DFT results

a free-standing (100) film of 6 cation layers cut from antipolar orthorhombic (Pbca) ZrO2, indexed on a 10.1 × 5.3 × 5.1 Å cell, at +1.5% biaxial strain, bare by r²SCAN+rVV10 (remark: not checked against measurements; the k-mesh can miss a band edge) -> VBM depth below the mean vacuum level of the two faces 7.40 eV, Eea averaged over the two sides 3.47 eV, calculated E_gap (counting any surface states) 3.93 eV
freestanding anatase-phase (I41/amd) TiO2 nanosheet with (110) faces and 8 cation layers, without adsorbed species by r²SCAN+rVV10 (remark: not checked against measurements; the k-mesh can miss a band edge) -> VBM depth below the mean vacuum level of the two faces 7.30 eV, Eea averaged over the two sides 4.38 eV, calculated E_gap (counting any surface states) 2.92 eV
Pbcn GeO2 (001) slab model (α-PbO2 prototype, 6 cation layers, no substrate), indexed with a = 4.3 Å, b = 5.3 Å, c = 4.8 Å, no adsorbates by one-shot HSE06 on r²SCAN+rVV10 orbitals and geometries (remark: not checked against measurements; the k-mesh can miss a band edge) -> VBM depth below the mean vacuum level of the two faces 8.80 eV, Eea averaged over the two sides 4.78 eV, calculated E_gap (counting any surface states) 4.02 eV
free-standing Hf0.5Zr0.5O2 slab (parent phase: tetragonal P42/nmc, orientation: (001), cation layers: 6), indices based on a 3.6 × 3.6 × 5.2 Å unit cell, layered Hf/Zr ordering, 2 adsorbed H2O per face, 26 Å² surface cell by r²SCAN+rVV10 (remark: not checked against measurements; it may have no barrier to the lower form; sensitive to the arrangement of H; only metastable; the k-mesh can miss a band edge) -> VBM depth below the mean vacuum level of the two faces 6.52 eV, Eea averaged over the two sides 1.79 eV, calculated E_gap (counting any surface states) 4.73 eV
freestanding rutile-type SnO2 (P42/mnm) nanosheet with (101) faces and a thickness of 6 cation layers, without adsorbed species by r²SCAN+rVV10 (remark: the same calculation in HSE06 missed its lab check; the k-mesh can miss a band edge) -> mean bulk-based ionization potential (IP) of the top and bottom surfaces 7.79 eV
Pca2_1 HfO2 (010) slab in vacuum (6 cation layers), polarization along c, chlorine substituted for oxygen 2:1 on both surfaces, 1 O replaced per surface per 26 Å² cell by HSE06 on r²SCAN+rVV10 geometries (remark: not checked against measurements; the k-mesh can miss a band edge) -> VBM depth below the mean vacuum level of the two faces 8.32 eV, Eea averaged over the two sides 3.74 eV, calculated E_gap (counting any surface states) 4.59 eV
a free-standing (001) film of 6 cation layers cut from θ (C2/m) Al2O3, indexed on a 11.8 × 2.9 × 5.6 Å cell, bare by one-shot HSE06 on r²SCAN+rVV10 orbitals and geometries (remark: not checked against measurements; it may have no barrier to the lower form; only metastable; the k-mesh can miss a band edge) -> VBM depth below the mean vacuum level of the two faces 7.65 eV, Eea averaged over the two sides 3.40 eV, calculated E_gap (counting any surface states) 4.25 eV
a free-standing (11-20) film of 10 cation layers cut from wurtzite (P63mc) ZnO, with 1 × (3 O replaced by 2 N) on each face per 29 Å² cell by r²SCAN+rVV10 (remark: the same calculation in HSE06 missed its lab check; the k-mesh can miss a band edge) -> mean bulk-based ionization potential (IP) of the top and bottom surfaces 5.45 eV